Simulation summary

When GeH2 adsorbed on α-cristobalite SiO2(101) with 4.9 single silanols per nm² (coverage 0.61 per nm², intact) is calculated with r2SCAN+rVV10 (remark: at best metastable, as a reacted form is lower in r2SCAN+rVV10), the distortion energy of the surface on adsorption is 0.31 eV, the adsorbate preparation energy is 0.03 eV, the ΔE_int of the deformed adsorbate and slab is -1.33 eV, the dispersion component of the adsorption energy from the nonlocal correlation functional is -0.14 eV, the zero-point energy change upon adsorption (ΔZPE) is 0.11 eV and the highest harmonic wavenumber of the adsorbate is 1980 cm^-1.

We ran HSE06 on r2SCAN geometries on a Ga atom (neighbours O at 1.83, 1.83, 1.91 and 1.92 Å; H at 1.95 Å; nearest metal Ga at 3.04 Å; 1.95 Å from the defect) at interstitial H (charge 0; as H on metal; nearest metals In at 1.9 Å, Ga at 2.0 Å, Zn at 2.4 Å, In at 3.5 Å and Zn at 3.6 Å) in amorphous mixed oxide of indium, gallium and zinc in the atomic proportions 3:1:1 (remark: a learned potential made the glass; the structure isn't a minimum in HSE06; this form is never the stable one in HSE06) and found that its s-channel spin population in the atom's projector augmented-wave sphere is -0.008 electrons, its n_p↑ − n_p↓ within the atomic PAW sphere is 0.001 electrons and its d-projected spin population within the atomic PAW sphere is 0.017 electrons.

We ran DD-r2SCAN on a scandium interstitial in Si (silicon) (net spin 1 μB at charge +2 and 2 μB at charge +1) (remark: the spin is unsure) and found that its configuration coordinate displacement ΔQ for the +2/+1 transition is 0.86 amu^½ Å and its largest atomic displacement between the +2 and +1 charge states is 0.06 angstrom.

We ran a collision-limit estimate on ωB97M-V//PBE0-D3(BJ) on the gas-phase reaction MgCpBr → MgCp + Br (remark: not checked against measurements) and found that its common logarithm of an upper bound on the high-pressure-limit rate constant in s⁻¹ at 200 °C is -29.5, its common logarithm of an upper bound on the high-pressure-limit rate constant in s⁻¹ at 300 °C is -21.4 and its common logarithm of an upper bound on the high-pressure-limit rate constant in s⁻¹ at 400 °C is -15.8.

We ran HSE06 on r2SCAN+rVV10 geometries on an unsupported (010) nanosheet comprising 6 cationic layers of orthorhombic Pca21-Hf₀.₅Zr₀.₅O₂ (polar axis c, Hf and Zr in alternate planes, in-plane lattice relaxed, with areas as cut, bare) (remark: not checked against measurements) and found that its surface energy γ (mean of both faces) is 1.8 J/m^2, its ΔE_tot w.r.t. the bulk P21/c phase is 566.1 meV per cation, its E_rel of the parent crystal (reference: bulk monoclinic P21/c) is 66.5 meV per cation and its absolute vacuum-level difference between the two surfaces is 0.00 eV.

When a Zn atom (bonded to 4 O; 3.62 Å from the defect) at an O vacancy (charge 0; the missing O was bonded to 1 In and 3 Zn; nearest metals Zn at 1.5 Å, Zn at 1.6 Å, In at 2.0 Å, Zn at 3.1 Å and Ga at 3.6 Å) in amorphous mixed oxide of indium, gallium and zinc in the atomic proportions 2:1:2 is calculated with r2SCAN meta-GGA (remark: not checked against measurements; a learned potential made the glass; with the core hole its sign may differ), the initial-state ΔBE(Zn 1s) vs. the Zn mean in the defect-free film is -0.14 eV and the Zn 1s BE shift (initial state only, same atom, defective minus pristine) is -0.04 eV.

When an isolated system of one neutral chlorine atom and one neutral rhenium atom (lowest electronic state found, relative to the separate atoms) is calculated with scalar-relativistic CCSD(T) (remark: not checked against measurements; lacks spin-orbit coupling, which matters here; less sure, as one determinant describes the pair poorly), the interaction energy ΔE_int at 2 Å is -2.382 eV.

When B on C's site next to B on C's site in C (space group Fd-3m) (charge 0) is calculated with r2SCAN meta-GGA (remark: such values missed their lab check), the initial-state contribution to the C 1s XPS binding-energy shift from the pristine crystal, averaged over 6 atoms 2.0 Å from the defect centre is -0.89 eV, the initial-state contribution to the C 1s XPS binding-energy shift from the pristine crystal, averaged over 2 atoms 2.7 Å from the defect centre is -0.16 eV and the initial-state contribution to the C 1s XPS binding-energy shift from the pristine crystal, averaged over 6 atoms 3.2 Å from the defect centre is 0.22 eV.

When an In atom (bonded to 6 O; to 5 O without the defect; 2.75 Å from the defect) at interstitial H (charge +1; as a hydroxyl; nearest metals In at 2.6 Å, In at 2.8 Å, In at 2.8 Å, In at 3.0 Å and Ga at 3.1 Å) in amorphous mixed oxide of indium, gallium and zinc in the atomic proportions 2:1:1 is calculated with LAK on r2SCAN geometries (remark: such values missed their lab check, which had only other elements; a learned potential made the glass; the sign means little, as η is near 1), the C_Q (e²qQ/h) of ¹¹⁵In is 304 MHz.

We ran HSE06 hybrid DFT on a regular O atom near the interface of amorphous HfO2 on amorphous InGa3Zn2O8 (2.0 Å into the amorphous HfO2 from interface 1, total charge +1, reaction: O-H → H on another O, sought towards the channel's middle) (remark: one path at one site in one model; the reactants have a lower arrangement; the products have a lower arrangement; not checked against measurements) and found that its ΔE = E_final − E_initial is -0.56 eV.

When the gas-phase reaction GaMe3(NCMe) → GaMe3 + MeCN (NCMe: acetonitrile) is calculated with PBE0-D3(BJ), the Ga-N bond length to the leaving ligand in the reactant is 2.228 angstrom, the total Wiberg-Mayer bond order to the dissociating ligand is 0.36, the relaxed force constant of the bond that breaks is 37 N/m, the net Bader charge on the leaving group in the reactant is 0.04 e and the electronic dissociation energy with fragments kept at their geometries in the reactant is 56 kJ mol⁻¹.

When the gas-phase reaction GaMeF2 → GaMeF + F is calculated with a collision-limit estimate on r2SCAN-D4//PBE0-D3(BJ) (remark: not checked against measurements), the common logarithm of an upper bound on the high-pressure-limit rate constant in s⁻¹ at 200 °C is -40.9, the common logarithm of an upper bound on the high-pressure-limit rate constant in s⁻¹ at 300 °C is -30.8 and the common logarithm of an upper bound on the high-pressure-limit rate constant in s⁻¹ at 400 °C is -23.6.

We ran r2SCAN with HSE06 band edges on interstitial W in rhombohedral YOF (space group R-3m) (remark: a lower state may be missing; spin-orbit coupling matters here, and is left out; less sure for a partly filled d or f shell; an unsure finite-size correction; the host's gap may be too narrow) and found that its (+4/+3) transition level above the valence band is 2.24 eV, its (+4/+3) transition level below the conduction band is 4.40 eV, its (+3/+2) triple donor level above the valence band is 2.51 eV and its (+3/+2) triple donor level below the conduction band is 4.13 eV.

We ran rev-vdW-DF2 with HSE06 band edges on a tantalum-for-aluminum substitution in YAG (YAG) (space group Ia3̄d) (on the 16a site with 6 O neighbours at a mean 1.92 Å, with the pure elements as reservoirs) (remark: not checked against measurements) and found that its formation energy with the Fermi level at midgap is 0.56 eV and its thermodynamically stable charge state at E_F = E_VBM + E_g/2 is 2 e.

We ran ωB97M-V without VV10//ωB97X-D3(BJ) on gaseous RhOCl2 (name: dichlorooxorhodium) and found that its μ is 0.70 D.

When the reaction Hf(NMe2)4 → Hf(NMe2)3* + NMe2* (Hf(NMe2)4 = tetrakis(dimethylamido)hafnium) at a full inhibitor layer of hexafluoroacetylacetone (enol) (bound by Hhfac → C5HO2F6* + ½ H2; 2.5 per nm²) on clean Ru(0001) surface (1.57 nm² cell) is calculated with rev-vdW-DF2//r2SCAN+rVV10 (remark: not checked against measurements; an unconfirmed saddle; the inhibitors move aside, over an unknown barrier), the transition-state energy referenced to the reactants at infinite separation is 1.47 eV, the activation energy E_a referenced to the adsorbed state is 2.19 eV and the increase in TS energy caused by the inhibitor, relative to the uninhibited surface, each at its best site is 4.03 eV.

When Te on Si's site at the antiphase boundary on (110) in SiC (space group F-43m) (after sliding sideways from the ideal structure, charge 0) is calculated with HSE06 on r2SCAN geometries (remark: not checked against measurements; the cell has little or no gap; the reference site may not be converged; the charge may not stay on the guest), the segregation energy at the site closest to the fault plane (negative = bound) is -1.184 eV.

We ran PBE0-D3(BJ) on the gas-phase reaction GeF3(OH) → GeF3 + OH (remark: not checked against measurements) and found that its BDE_298 is 416.6 kJ mol⁻¹ and its entropy of reaction at 298 K and 1 bar is 146 J/(mol K).

We ran optB88-vdW//r2SCAN+rVV10 on the reaction Si2H6 → SiH2(SiH3)* + H* (opening one of the surface's Si-Ge bonds) on Cl-covered Si₀.₅Ge₀.₅(100)-(2×1) in which both atoms of every dimer carry one Cl each (1.22 nm² cell) (remark: r2SCAN+rVV10 missed its lab check on barriers; a lower path may exist; one random arrangement of the alloy) and found that its transition-state energy referenced to the reactants at infinite separation is 1.42 eV.

When Bi on Zn's site in wurtzite ZnO (space group P63mc) (charge +1, atom: Zn with 4 O at 1.94 to 2.00 Å, 3.3 Å from the defect) is calculated with r2SCAN ΔSCF (remark: such values missed their lab check, which had only other elements), the ΔBE(Zn 2p) vs. defect-free bulk is 0.50 eV, the initial-state Zn 2p binding-energy shift with respect to the pristine crystal is 0.57 eV and the final-state relaxation contribution to the Zn 2p BE shift from the perfect-lattice value is -0.07 eV.

When an O vacancy near the interface between monoclinic HfO₂(001) and amorphous SiO₂, HfO₂ on top (2.2 Å into the amorphous SiO2 from interface 1, total charge 0, reaction: Si-Si + H2O → Si-OH + H-Si) is calculated with r2SCAN meta-GGA (remark: one path at one site in one model; an end point may not be fully relaxed; may include a change elsewhere in the stack; not checked against measurements), the ΔE = E_final − E_initial is -1.09 eV.

When the vapor-phase elimination of atomic Cl from NiCl₂(NH₃) to give NiCl(NH₃) is calculated with CCSD(T)//ωB97X-D3(BJ) (remark: not checked against measurements), the bond dissociation energy at 0 K is 3.21 eV.

When SiCl₄* on Si-terminated NbSi₂(101̄2) is calculated with detailed balance with unit sticking on optB88-vdW//rev-vdW-DF2 (remark: the same calculation in rev-vdW-DF2 missed its lab check on binding energies), the log10 of the thermal desorption rate constant k_des in s⁻¹ at 200 °C is 10.8, the log10 of the thermal desorption rate constant k_des in s⁻¹ at 300 °C is 11.6 and the log10 of the thermal desorption rate constant k_des in s⁻¹ at 400 °C is 12.1.

When a Zn atom (neighbours O at 1.92, 2.01 and 2.10 Å; H at 1.74 Å; nearest metal Zn at 2.91 Å; 1.74 Å from the defect) at an O vacancy holding one H (charge 0; as H on metal; the missing O was bonded to 2 In and 2 Zn; nearest metals In at 1.8 Å, In at 2.2 Å, Zn at 2.3 Å, Zn at 2.5 Å and Ga at 4.0 Å) in underdense amorphous InGaZnO₄ of density 5.24 g/cm³ is calculated with r2SCAN meta-GGA (remark: a learned potential made the glass; this form is never the stable one in HSE06), the s-channel spin population in the atom's projector augmented-wave sphere is 0.009 electrons, the n_p↑ − n_p↓ within the atomic PAW sphere is 0.014 electrons and the d-projected spin population within the atomic PAW sphere is 0.006 electrons.